Simulation summary

| compound | symmetry | case | method | remark | result |
|---|---|---|---|---|---|
| tetragonal Fe-Co-Ni compound Fe4Co3Ni9 | No. 115 | substitutional Pd on the Ni site (site 3 of 5), 11.1% Pd | PBEsol+DMFT | - | largest persistent d-electron local moment in the paramagnet 2.623 μ_B; maximum short-time (τ = 0) d-shell moment 2.808 μ_B |
| monoclinic USeO5 | No. 11 | 2D form, 2 layers | r²SCAN+D3(BJ) | doubtful | conduction-band effective mass 8.90 m_0 |
| tetragonal strontium nickel silver germanide (SrNiAgGe) | No. 129 | (100) facet, 4.0 Å film | vdW-DF3-opt2 | - | work function φ 4.16 eV |
| triclinic CaAsSe3 | No. 1 | substitutional S on the As site (site 1 of 2), 1 in 6 | DFT (LDA) | doubtful: it includes the strain energy of another functional's geometry | substitution energy 0.68 eV |
| Au-Ag-Zn compound Au2Ag8Zn | - | (001) slab, about 12 Å thick (on the ordered crystal's own axes), with Cd for the outermost Ag | DFT-r2SCAN | - | near-Fermi-level density of states (DOS, window half-width ≈ 0.2 eV) 0.285 states/eV per atom |
| ScTlGeCl6 | - | (11-20) slab, about 10 Å thick (on the ordered crystal's own axes) | N12-SX | - | calculated minimum vertical band gap 4.206 eV |
| trigonal sodium thallium chromium chloride (NaTl2CrCl6) | No. 164 | (10-10) facet, 6.0 Å film | DFT-r2SCAN | - | maximum site-projected spin moment 2.816 μ_B |
| cubic Sr-Ca-Ir compound Sr2Ca6Ir | No. 225 | (111) facet, 19.5 Å film | r²SCAN+SOC | doubtful: it includes the strain energy of another functional's geometry | surface energy γ 0.39 J m⁻² |
| CoPd2 | Immm | (001) surface, 8.1 Å film | PBEsol+SOC | - | work function φ 4.73 eV |
| trigonal ordered ZrNi2In0.5Ga0.5 | No. 164 | (11-20) facet, 10.4 Å film | DFT-HSE06 | - | work function φ 4.27 eV |
| tetragonal lanthanum hafnium arsenide (La4HfAs5) | No. 79 | - | DFT-HSE06 | doubtful: it includes the strain energy of another functional's geometry | E_f -1.63 eV per atom |
| BaSr5N3H3 | P31m | - | DFT-PBEsol | - | incompressibility 40 GPa |
| monoclinic CrPO4F | No. 15 | - | CAM-B3LYP | - | calculated HOMO-LUMO energy gap ΔE_HL 4.663 eV; maximum site-projected spin moment 1.789 μ_B |
| hexagonal Rh-Cu compound Rh3Cu | No. 187 | - | r²SCAN+SOC | - | near-Fermi-level density of states (DOS, window half-width ≈ 0.2 eV) 1.417 states/eV per atom; average v_F 3.205 10⁵ m/s |
| triclinic ordered InAs0.6P0.2Sb0.2 | No. 1 | - | BLYP | doubtful: it includes the strain energy of another functional's geometry | In5As4Sb–In5P4Sb mixing energy (I-4 endmembers as reference) 1.729 meV per atom |
| full-Heusler NbNi2Sn | - | neutral antisite Sn on the Nb sublattice, 32-atom cell | DFT-PBEsol | doubtful | near-Fermi-level density of states (DOS, window half-width ≈ 0.4 eV) 0.641 states/eV per atom |
| BaSbAs | P3m1 | - | DFT (LDA) | doubtful: it includes the strain energy of another functional's geometry | E_f -0.74 eV per atom |
| rhombohedral Ca-Rh-Al compound Ca2RhAl3 | No. 166 | substitutional Ta on the Ca site, 1 in 8 | DFT-PBEsol | - | substitution energy 1.23 eV |
| monoclinic tantalum vanadium molybdenum silicide (TaVMo8Si6) | No. 5 | neutral Si vacancy (next to 8 Mo, 1 Ta and 1 V), 32-atom cell | DFT-r2SCAN | - | near-Fermi-level density of states (DOS, window half-width ≈ 0.4 eV) 0.615 states/eV per atom |
| trirutile Cr2TeO6 | - | (001) facet, 9.1 Å film | r²SCAN+rVV10 | - | net magnetic moment μ 0.44 μB per atom |
| cubic Zr-Ir-Co-Zn compound ZrIrCoZn | No. 216 | - | DFT-r2SCAN | - | calculated VBM–CBM gap 0.00 eV |
| Ba2VS4 | I4/mmm | Nb substituting for V, 1 in 5 | DFT-HSE06 | doubtful: the average over energy may be far from the value at the Fermi level itself, and can even change the other way | near-Fermi-level density of states (DOS, window half-width ≈ 0.4 eV) 0.049 states/eV per atom; spin polarization P close to the Fermi level 82.40 % |
| trigonal Cd6Se5Te | No. 157 | (10-10) facet, 13.1 Å film | N12 | doubtful: it includes the strain energy of another functional's geometry | surface energy γ 0.20 J m⁻² |
| tetragonal Hf-Ni-Cu compound HfNi2Cu | No. 139 | - | HISS+SOC | - | calculated VBM–CBM gap 0.00 eV |